PBEsol on r2SCAN geometries run on Mo_i in amorphous Ru37Ta37N26, inserted into the largest voids, then relaxed, average over sites (remark: the same calculation in r2SCAN missed its lab check; a learned potential made the glass; single hops understate the barrier to diffusion) finished: lowest hopping barrier (single jump) = 1.49 eV, E_sol(TS) of the lowest-barrier hop, ref. bulk Mo = 2.35 eV
HSE06 on r2SCAN+rVV10 geometries run on antipolar Pbca-HfO2 with 6.25% of the host cations replaced by aluminum and 1.56% of the oxygen sites left vacant to compensate, lattice-matched to the polar phase's (001) plane under -1% biaxial strain, own minimum-energy orientation, cation disorder from a single Hf30Al2O63 SQS (remark: not checked against measurements) finished: highest occupied state relative to that of the polar Pca2_1 film (anion alignment) = 0.05 eV, ΔEC relative to the polar Pca21 film (aligned at the anions) = -0.04 eV
transition-state theory on optB88-vdW//r2SCAN+rVV10 run on amorphous SiO2 with 4.1 OH per nm², reaction O-H* + RuO4 → O-RuO3(OH)* at a full inhibitor layer of CF3COOH (bound by CF3COOH + OH* → C2O2F3* + H2O; 3.4 per nm²), 1.45 nm² cell, gas at 10 Pa (remark: not checked against measurements; one patch of a glass that a learned potential made; the product can fall back, so it assumes a further step that takes 1 s; the slab has a lower form; with estimated vibrations) finished: log10 of the net rate per site in s⁻¹ at 150 °C, ignoring competing reactions = -28.1, log10 of the net rate per site in s⁻¹ at 250 °C, ignoring competing reactions = -25.0, log10 of the net rate per site in s⁻¹ at 350 °C, ignoring competing reactions = -22.9
ωB97M-V//ωB97X-D3(BJ) run on the gas-phase ion-pair formation e⁻ + Ru(dmae) → Ru⁻ + dmae⁺ (rearranged) + e⁻, dmae: 2-dimethylaminoethoxo (remark: not checked against measurements; a ground state's spin is unsure; an atom's spin-orbit lowering may be too small) finished: Eth (thermochemical, 0 K) = 7.29 eV
DFT (r2SCAN) run on amorphous In-Ga-Zn oxide (In:Ga:Zn = 1:3:6), O atom (bonded to 1 In and 2 Ga; 2.81 Å from the defect) at interstitial H (charge -1; as a hydroxyl; nearest metals Zn at 2.4 Å, Zn at 2.4 Å, Zn at 2.6 Å, Ga at 2.7 Å and Ga at 2.8 Å) (remark: such values missed their lab check; a learned potential made the glass; metals trap two of the electrons, and in HSE06 such forms are almost never as stable as charge +1; includes a lasting rearrangement of the glass) finished: ¹⁷O quadrupolar coupling constant C_Q = 5.52 MHz, ηQ = 0.29
r2SCAN+rVV10 run on a shorted capacitor of tetragonal (P4mm) PbTiO3 (001) between RuO2-ended SrRuO3(001) electrodes, 13 cation planes thick, ending in PbO, cubic perovskite SrRuO3 strained to fit the film, abrupt single-domain model, planes counted from the interface that the polarization points away from (remark: not checked against measurements) finished: DOS(EF) of cation plane 1 = 0.036 per eV per cation, DOS(EF) of cation plane 2 = 0.013 per eV per cation, DOS(EF) of cation plane 3 = 0.0015 per eV per cation, DOS(EF) of cation plane 4 = 0.00045 per eV per cation, DOS(EF) of cation plane 5 = 3.4e-05 per eV per cation, DOS(EF) of cation plane 6 = 1.6e-05 per eV per cation
r2SCAN+rVV10//rev-vdW-DF2 run on reaction MoH(EtCp)* → Mo(EtCp)* + H* on Mo(110) (remark: the same calculation in rev-vdW-DF2 missed its lab check) finished: Ea from the adsorbed reactant = 0.55 eV
B2GP-PLYP-D3(BJ)//ωB97X-D3(BJ) run on gas-phase ion-pair formation e⁻ + InMe(NHtBu) → InMe⁻ + NHtBu⁺ (rearranged) + e⁻ (remark: not checked against measurements) finished: Eth (thermochemical, 0 K) = 6.20 eV
CCSD(T)//ωB97X-D3(BJ) run on the gas-phase dissociative electron attachment e⁻ + PtCl2(CO) → PtCl(CO)⁻ + Cl (remark: not checked against measurements) finished: Eth (thermochemical, 0 K) = -1.20 eV
LAK ΔSCF on r2SCAN geometries run on monoclinic ZrO2(010) between TiN(001) electrodes with 5.5 more O per nm², N atom (bonded to 1 N at 1.37 Å and 3 Ti at 2.06 to 2.08 Å; bonded to the added N; in the electrode's outer plane) at interstitial N (0.7 Å outside the electrode's outer plane) in a stack (remark: atoms' shifts narrowly missed their lab check; one small model of the interface; includes a wider rearrangement of the stack) finished: N 1s core-electron binding energy (CEBE) from the Fermi level, with one-line calibration to experiment = 397.28 eV, N 1s core-level shift (CLS) referenced to the mean binding energy within the electrode in the absence of the defect = 0.16 eV
rev-vdW-DF2 run on reaction Ru(dmpd)2* → Ru(CH3C(CH)CHC(CH2)CH3)(dmpd)* + H* on Ru(0001) precovered with 3.8 NH per nm², 1.59 nm² cell, dmpd: 2,4-dimethylpentadienyl (remark: this method missed its lab check on clean surfaces' barriers; the barrier may be too low, as DFT didn't follow the whole path) finished: Ea from the adsorbed reactant = 0.27 eV
LAK + Boltzmann transport with a constant relaxation time run on B1 Nb1 Ni1 (space group Cmcm, No. 63), r²SCAN geometry, c < a < b setting (remark: the same calculation in r2SCAN missed its lab check on Hall coefficients for a constant mean free path; the mean Hall coefficient's sign depends on the scattering that is assumed; so anisotropic that a polycrystal's value can lie far from the mean) finished: ordinary Hall effect (OHE) coefficient in a weak a-axis magnetic field at 295 K (negative for electrons) = 0.429 ×10⁻¹⁰ m³/C, ordinary RH (B ∥ b, B → 0, 295 K) = -1.25 ×10⁻¹⁰ m³/C, ordinary part of the weak-field Hall coefficient at 295 K for H//c (RH < 0 if electron-like) = -0.986 ×10⁻¹⁰ m³/C, ordinary Hall coefficient R0 in the weak-field limit at 295 K, averaged over directions (negative for electron-like carriers) = -0.601 ×10⁻¹⁰ m³/C